Computed values

1. an SnS-type monolayer of PbSnSeTe (Sn and Se above, Pb and Te below), uniform polarization reversal at fixed lattice, s is the path length over all atoms: r2SCAN+rVV10 (remark: not checked against measurements) E(s = 0.11 Å) − E$_{initial}$ 9.4 meV per 4-atom cell, E(s = 0.29 Å) − E$_{initial}$ 47.7 meV per 4-atom cell, E(s = 0.42 Å) − E$_{initial}$ 66.8 meV per 4-atom cell, E(s = 0.56 Å) − E$_{initial}$ 72.3 meV per 4-atom cell, E(s = 0.68 Å) − E$_{initial}$ 68.1 meV per 4-atom cell, E(s = 0.8 Å) − E$_{initial}$ 51.9 meV per 4-atom cell